Calculated properties

Task: estimate the r²SCAN result for Sc₅Co₄Ni₄Si₂ (I4₁/a).
Answer: incompressibility 141 GPa

Q: What does r²SCAN give for KBaSiTe₃ (C2/m)?
A: The incompressibility is 16 GPa.

Task: estimate the r²SCAN result for ordered Sn₀.₇₅Ge₁.₂₅O₃ (R3̄).
Answer: incompressibility 37 GPa

Q: What does r²SCAN give for B₈SbAs₇ (F4̄3m)?
A: The incompressibility is 134 GPa.

Q: What does r²SCAN give for W₂As₃ (C2/m)?
A: The incompressibility is 144 GPa.

Q: What does r2SCAN+rVV10 give for CsSc₉In₈Hf₃Se₂₄ (R3̄m)?
A: The incompressibility is 29 GPa.

Task: estimate the r²SCAN result for RhCu₃H (P6₃mc).
Answer: incompressibility 179 GPa

Task: estimate the r²SCAN result for CsPt₄Ge₄ (I4/m).
Answer: incompressibility 99 GPa

Task: estimate the r²SCAN result for Ca₂PbSnSi₂O₁₀ (P1̄).
Answer: incompressibility 117 GPa

Q: What does r²SCAN give for Co₃BeSi₂P₂ (R3̄m)?
A: The incompressibility is 185 GPa.

Task: estimate the r²SCAN result for alpha-NaFeO2-type SrHfN2 (R-3m).
Answer: incompressibility 168 GPa

Q: What does r2SCAN+rVV10 give for strontium disulfide (Pa3̄)?
A: The incompressibility is 43 GPa.

Task: estimate the r²SCAN result for SrSc34O6N29 (I4/m).
Answer: incompressibility 202 GPa

Q: What does r2SCAN+U give for PbMo₃O₆(PO₄)₂ (P2₁/m)?
A: The incompressibility is 71 GPa.

Task: estimate the r²SCAN result for Sc₂AuIn (P4/mmm).
Answer: incompressibility 89 GPa

Task: estimate the r²SCAN result for Zr3NiSi3 (C2/m).
Answer: incompressibility 159 GPa

Q: What does r2SCAN+U give for Mo31SiO47N (P1)?
A: The incompressibility is 197 GPa.

Q: What does r2SCAN+rVV10 give for AgPS₃ (C2/m)?
A: The incompressibility is 27 GPa.

Q: What does r²SCAN give for SrLa₇Cr₄Ru₄O₂₄ (Pm)?
A: The incompressibility is 185 GPa.

Task: estimate the r²SCAN result for Ba3O(TeO3)2 (P2/c).
Answer: incompressibility 44 GPa

Task: estimate the GGA-PBEsol result for PtGa (P213).
Answer: incompressibility 194 GPa

Task: estimate the r²SCAN result for TiFeOs₂Al₂ (Cmmm).
Answer: incompressibility 204 GPa

Q: What does r²SCAN give for BaLaPd₂ (Amm2)?
A: The incompressibility is 34 GPa.

Task: estimate the r²SCAN result for Ca4GeSi (P4/mmm).
Answer: incompressibility 39 GPa